First-principles data

orthorhombic CoC₄N₂H₄Cl₂ (#65), two-dimensional (2D) nanosheet, 1L nanosheet by r²SCAN => EA 4.34 eV
BaSc2As2 (I4/mmm), (101) surface, 12.5 Å film by SCAN+rVV10 => electron work function 3.19 eV
cubic CrMo₂W (#216) by HSEsol (remark: doubtful) => net magnetic moment μ 0.00 μB/atom
L10 NiPt (#123), Ga_Pt defect, substitution level 1/16 by PBEsol => a 2.675 angstrom, c-axis lattice parameter 3.571 angstrom, mean distance between the dopant and its 12 nearest neighbours 2.604 angstrom, volumetric strain based on volume per atom -0.503 %
Nb6Cu7 (R-3m), (10-11) surface, 8.4 Å film by r²SCAN => electron work function 3.91 eV
orthorhombic HfSi₈TiZr₂ (#38), Ta_Zr defect, with 16.7% tantalum by PBEsol => average DOS within approximately ±0.4 eV of the Fermi level 0.307 states/eV per atom
Na2ZrTeO6 (R-3) by HSE06 => theoretical lowest direct bandgap 4.839 eV
Sc2VNi9 (P4/mmm), Cr substituting for V, 1 in 4 by PBEsol => average DOS within approximately ±0.4 eV of the Fermi level 0.744 states/eV per atom